Computed values

| Formula | Space group | System | Method | Remark | Result |
|---|---|---|---|---|---|
| amorphous InGaZnO₄ with a low mass density of 4.75 g cm⁻³ | - | Ga atom (neighbours O at 1.85, 1.87 and 1.89 Å; H at 1.63 Å; nearest metal Ga at 2.81 Å; 1.63 Å from the defect) at an O vacancy holding one H (charge +1; as H on metal; the missing O was bonded to 1 Ga and 2 Zn; nearest metals Ga at 1.8 Å, Zn at 2.1 Å, Zn at 2.8 Å, In at 3.1 Å and Ga at 3.7 Å) | HSE06 ΔSCF on r2SCAN geometries | not checked against measurements; a learned potential made the glass; without the cell's charged background, about 0.2 eV higher per unit of positive charge | ΔEB(Ga 2p) with respect to the pristine-film Ga average 1.01 eV |
| amorphous Si₃₆F₈O₆₈ representing fluorosilicate glass (SiOF) with 7 at.% F | - | reaction Si-F + H2O → Si-OH + HF of one molecule with one Si-F bond, one bond (1.58 Å) selected as representative, nearest neighbors of the attacked Si: F 1.58 Å, O 1.60 Å, O 1.61 Å, O 1.61 Å, leaving F bonded to 1 Si | rev-vdW-DF2 on r2SCAN+rVV10 geometries | barely checked against measurements; the glass is a bond-switching model; probably about 0.2 eV too low, to judge by coupled cluster on molecules | transition-state energy relative to the gas-phase molecule and pristine glass 0.83 eV; energy barrier relative to the most stable pre-reaction complex at the bond 0.70 eV |
| NiAl | Pm-3m | under a constant hydrostatic pressure of 8 GPa, in shear on (110) along [001], other stresses relaxed, stress and strain counted from the hydrostatic state | r²SCAN | past the first instability in r2SCAN | ΔH_strain at 21% shear strain 196.3 meV atom⁻¹; ΔH_strain at 24.5% shear strain 249.6 meV atom⁻¹; ΔH_strain at 28% shear strain 303.5 meV atom⁻¹; ΔH_strain at 31.5% shear strain 355.7 meV atom⁻¹ |
| ionization equilibrium [Si(C₆H₆O₇)(OH)₃]⁻ ⇌ H⁺ + [Si(C₆H₅O₇)(OH)₃]²⁻ in water | - | ligand, in any protonation state: citrate | PBE0-D3(BJ)/SMD//B3LYP-D4 with 12 explicit outer waters | the same calculation in ωB97M-V/SMD missed its lab check; the method's mean absolute error on like measurements is 2.2 log units | ionisation constant pKa at 25 °C 2.2 |
| TiN(111)/o-Hf₀.₅Zr₀.₅O₂/TiN(111) capacitor | - | Zr atom (bonded to 7 O at 2.02 to 2.36 Å; 5.3 Å into the orthorhombic Hf0.5Zr0.5O2 from the electrode's outer plane that the polarization points away from) (the lower in binding energy of 2 such) in a stack | r²SCAN | one small model of the interface; the stack's own moments are left out | Bader charge on Zr in the ground state 2.69 e |
| alpha-quartz SiO2 | P3221 | Zr on Si's site next to a vacancy of O, charge -1, spin 1/2, about C1 symmetry, nucleus: O with 1 Si at 1.58 Å and 1 Zr at 2.01 Å, 2.01 Å from the atom with the most spin | HSE | - | ¹⁷O principal hyperfine coupling constant (smallest in magnitude) 1.03 MHz; ¹⁷O principal hyperfine coupling constant (middle by magnitude) 1.82 MHz; largest-magnitude principal value of the ¹⁷O hyperfine tensor -12.5 MHz; core-polarisation term of the isotropic ¹⁷O HFCC 2.07 MHz |
| As diffusion along the Σ5 (310)[001] symmetric tilt grain boundary in fcc Cu | - | - | RPBE | the same calculation in r2SCAN missed its lab check | E_seg relative to the most stable bulk Cu site (negative = bound) -0.52 eV |
| isolated N⁰–Ar⁰ atom pair | - | head-on approach along the lowest potential curve found, at the stated c.m. energy | scalar-relativistic LDA | not checked against measurements | distance of closest approach r0 at E = 1000 eV 0.328 Å; distance of closest approach r0 at E = 3000 eV 0.1975 Å |
| gas-phase reaction Si(CH3)3(OH) → Si(CH3)2(O) + CH4 | - | - | r2SCAN-D4//PBE0-D3(BJ) | the same calculation in ωB97M-V missed its lab check on main-group barriers | ΔH‡ at 298 K for one step 243.6 kJ/mol |
| a-InGaZnO (In:Ga:Zn = 1:1:2) | - | Zn atom (bonded to 5 O; 3.60 Å from the defect) at interstitial H (charge +1; as a hydroxyl; nearest metals Zn at 2.3 Å, Zn at 2.5 Å, Ga at 2.5 Å, In at 2.9 Å and Ga at 3.0 Å) | HSE06 on r2SCAN geometries | such values missed their lab check; a learned potential made the glass | ⁶⁷Zn quadrupolar coupling constant C_Q -25.1 MHz |
| gas-phase dissociative electron attachment e⁻ + CrO2HEt → CrO2Et⁻ (rearranged) + H | - | - | B2GP-PLYP-D3(BJ)//ωB97X-D3(BJ) | not checked against measurements; the double hybrid and the other functionals disagree | thermochemical onset at 0 K 1.22 eV |
| AuCl₂⁺ + Cl + 2e⁻ channel in electron ionization of gaseous AuCl₃ | - | - | CCSD(T)//ωB97X-D3(BJ) | not checked against measurements; a ground state's spin is unsure | thermochemical onset at 0 K 12.15 eV |
| substrate-free ZrO₂ film with a thickness of 8 cation layers, cut parallel to the (110) plane of the polar Pca21 crystal | - | polar axis along c, clean surfaces | r2SCAN+rVV10 | not checked against measurements | cation-plane spacing d(1–2), numbered from the outermost plane, mean of top and bottom 1.325 Å; cation-plane spacing d(2–3), numbered from the outermost plane, mean of top and bottom 2.216 Å; cation-plane spacing d(3–4), numbered from the outermost plane, mean of top and bottom 1.510 Å; cation-plane spacing d(4–5), numbered from the outermost plane, mean of top and bottom 2.123 Å |
| SiH(GeH₃)₂-SiH₃/HF₂⁻ etch reaction (SiGe cluster model, Si-Si bond breaking, aqueous) | - | microsolvated by 3 extra waters, 1 mol/L etchant, associative route | ωB97M-V/SMD//B3LYP-D4 | this method missed its lab check; no saddle was found, so a constrained structure stands in for it | electronic energy change from the separated reactants to the second transition state, in which the Si–Si bond is cleaved 62.4 kJ/mol |
| corundum-type gallium oxide | - | Mg at the Ga position (Mg_Ga), in the q = -1 charge state | GGA-PBEsol | - | on-site force constant of Mg along the softest direction 10.7 eV/Å²; on-site force constant of Mg along the intermediate principal axis 13.3 eV/Å²; on-site IFC of Mg (stiffest axis) 13.3 eV/Å² |
| rutile tin dioxide | P4₂/mnm | F–N complex (F_O–N_O), in the q = 0 charge state | r²SCAN | such values missed their lab check, which had only other elements | initial-state Sn 3d BE shift vs. the perfect crystal (avg. of 2 atoms, 1.7 Å from defect center) -0.03 eV; initial-state shift in Sn 3d core-electron binding energy (ΔCEBE) from its perfect-crystal value, for a single atom 3.4 Å from the defect center -0.29 eV; initial-state shift in Sn 3d core-electron binding energy (ΔCEBE) from its perfect-crystal value, for a single atom 3.5 Å from the defect center 0.32 eV |
| rutile TiO2 with 2 Al for Ti and 1 O vacancy in 16 formula units | - | one quasi-random cell, stress-free, space group Cm, the ideal rutile cell's axes a ≤ b | GGA-PBEsol | not checked against measurements | lattice parameter along the a axis 4.571 Å; b 4.571 Å; lattice parameter c 2.940 Å; volume per f.u. 30.71 Å3; maximum deviation from 90° of the angles between lattice vectors 1.0 ° |
| OH-terminated amorphous Al₂O₃ (7.2 OH nm⁻²) | - | reaction O-H* + SiCl4 → O-SiCl3* + HCl, A = 1.11 nm², P = 10 Pa | transition-state theory on rev-vdW-DF2//r2SCAN+rVV10 | this method missed its lab check on sticking probabilities; a higher saddle may lie on the way; includes a surface proton's move; one patch of a glass that a learned potential made; other bonds change too; the slab has a lower form | activation energy of the reaction from the adsorbed state, from the local Arrhenius slope at 250 °C 0.14 eV; decadic logarithm of the rate coefficient in s⁻¹ for reaction out of the adsorbed state at 250 °C 11.2 |
| diamond-cubic germanium | Fd-3m | Br diffusing interstitially, path: the lowest for long-range travel, charge +1 | HSE | the same calculation in r2SCAN missed its lab check | lowest eigenvalue of the saddle-point elastic dipole tensor relative to the orientation-averaged ground state (positive for lattice expansion) -3.1 eV; second-largest eigenvalue of the migration dipole tensor P_sad − ⟨Pgs⟩, ground state averaged over its orientations, positive sign for dilation -0.6 eV; largest eigenvalue of ΔPij = Pij(saddle) − ⟨Pij(ground state)⟩ averaged over orientations (positive for lattice expansion) 9.7 eV |
| gas-phase dissociation Ni(CO)3(SMe2) → Ni(CO)3 + Me2S | - | - | B2GP-PLYP-D3(BJ)//ωB97X-D3(BJ) | not checked against measurements | dissociation energy at 0 K 1.33 eV |
| cubic rhodium aluminide (RhAl) | Pm-3m | suspended 1.83 nm diameter [110]-oriented nanowire, longitudinal transport at 300 K, one 84-atom Al₄₂Rh₄₂ unit per period | PBEsol on rescaled r2SCAN geometries | not checked against measurements; the k-mesh may miscount a channel | conductance in the ballistic limit (Fermi energy shifted by -0.2 eV) 9.47 G₀; conductance in the ballistic limit (Fermi energy shifted by -0.1 eV) 9.06 G₀; conductance in the ballistic limit (Fermi energy shifted by +0.1 eV) 12.0 G₀; conductance in the ballistic limit (Fermi energy shifted by +0.2 eV) 12.7 G₀ |
| bare Si₀.₅Ge₀.₅(100) in the p(2×2) buckled-dimer reconstruction | - | C atom (in C2H6Al; bonded to 3 H and Al, and to Si of the surface) of reacted AlMe3 (split into C2H6Al (on Ge and Si) and CH3 (on Si)), coverage 0.82 × 10¹⁴ cm⁻² | PBEsol ΔSCF on r2SCAN+rVV10 geometries | its lab check passed, but had no case like this; one random arrangement of the alloy; other products may be lower | C 1s XPS binding energy referred to the vacuum level of the surface before adsorption and calibrated to a single measured peak 289.90 eV |
| Σ19 (331)[1-10] symmetric tilt grain boundary in rock-salt ZrN | - | - | r2SCAN + Landauer transport | this method missed its lab check on pure metals' clean boundaries; may not be converged | RA product 1.12 fΩ m²; average electron reflection coefficient 56.2 %; area-normalised Landauer conductance, G/A 0.5004 ×10¹⁵ S/m² |
| H_i near the a-HfO₂/1L-WSe₂ interface | - | 0.4 Å into the monolayer WSe2 from interface 1, bonded to 1 O at charge +1, bonded to 1 Hf at charge -1, Fermi level at the VBM of monolayer WSe2, against H2 molecules | HSE06+D3(BJ) | one site in one model; not checked against measurements | E_f (q = 0) 1.91 eV |